First-principles data

[HSE12] trigonal Sn3Ge8Si [P3m1]: calculated energy gap between occupied and unoccupied states = 0.000 eV
[PBEsol] Al4CO4 [Cmc21], Co substituting for Al (site 3 of 3), 1 in 16: calculated energy gap between occupied and unoccupied states = 0.535 eV
[r2SCAN] rhombohedral In6AlAs4Sb3 [R3m], neutral vacant As site (Va_As) (site 1 of 4), 42 atoms per supercell: calculated energy gap between occupied and unoccupied states = 0.000 eV
[HSE06] tetragonal UIrGa5 [P4/mmm], Al substituting for Ga (Al_Ga) (12-fold site), 1-in-20 replacement: calculated energy gap between occupied and unoccupied states = 0.000 eV
[HISS] silicon diphosphide, Ge substituting for P (Ge_P) (site 2 of 4) in a sheet, 1-in-32 replacement: calculated energy gap between occupied and unoccupied states = 1.334 eV, net spin magnetization integrated over the cell = 1 Bohr magnetons, maximum local spin moment = 0.281 Bohr magnetons
[PBEsol] In5AlP5Sb [P3m1], neutral In-on-P antisite (site 2 of 5), 48-atom cell: calculated energy gap between occupied and unoccupied states = 0.000 eV
[HSE06] trigonal Mo2SnS6 [P3m1], Fe substituting for Mo (Fe_Mo) (site 1 of 2), 1-in-8 replacement (remark: doubtful: the moment doesn't fit the electron count, so bands are partly filled on this k-mesh): calculated energy gap between occupied and unoccupied states = 0.000 eV, net spin magnetization integrated over the cell = 2.5 Bohr magnetons, maximum local spin moment = 3.276 Bohr magnetons
[r2SCAN+D3(BJ)-ATM] monoclinic AuAgS4 [P2/c], neutral Ag-on-Au antisite (Ag_Au), 24 atoms per supercell: calculated energy gap between occupied and unoccupied states = 0.070 eV